Cu1 In3 P2 S2 (001) surface in P-4m2, terminated by half a plane of Cu, with S beneath, from the bulk band edges by HSE06 hybrid DFT => E_vac − E_CBM 4.73 eV
NaGaH4 in Cmcm, (100) surface, ending in H over NaGaH2, from the bulk band edges by HSE06 hybrid DFT => E_vac − E_CBM 1.57 eV
Na2CuV2O4F6·2H2O (21-1) surface in P2_1/c, O2F2-terminated, with OFH beneath, from the bulk band edges by HSE06 hybrid DFT => E_vac − E_CBM 4.30 eV
KIrF6 in R-3, (11-20) surface, ending in F over F, F and KIr, from the bulk band edges by HSE06 hybrid DFT => E_vac − E_CBM 6.76 eV
Li4GeO4 in Cmcm, (221) surface, ending in half a plane of Li over Li, 2 O (out of LiO2), Li (out of LiO2), O, Li, GeO, half a plane of Li and GeO, from the bulk band edges by HSE06 hybrid DFT => E_vac − E_CBM -0.40 eV
O3 Te1 (0001) surface in R-3c, terminated by half a plane of O, with Te beneath, from the bulk band edges by r2SCAN meta-GGA => E_vac − E_CBM 7.10 eV
rhodonite (MnSiO3) in P-1, (1-11) surface, ending in O (out of MnO2) over Mn (out of MnSiO2), O (out of MnO), Mn (out of MnO), SiO2 (out of MnSiO2), O, MnO (out of MnO2) and MnSiO, from the bulk band edges by HSE06 hybrid DFT => E_vac − E_CBM 2.15 eV
BaZn3(BO3)2F2 in P-3, (0001) surface, ending in half a plane of Ba over F, from the bulk band edges by HSE06 hybrid DFT => E_vac − E_CBM 0.36 eV